DFT results

Crystal & Space group & System & Theory & Average volume per atom [Å^3/atom] \\
\hline
SeTe2 & P1 & -1% biaxial strain in the (001) plane & HSE06+D3 & 31.9 \\
CaN2 & I4/mmm & - & DFT (r2SCAN) & 12.7 \\
monoclinic Sc$_4$SbTe$_4$ & C2/m, monoclinic & -1% uniaxial deformation along [001] & DFT (r2SCAN) & 27.9 \\
orthorhombic SnGe$_5$ & Imm2, orthorhombic & - & DFT (r2SCAN) & 24.7 \\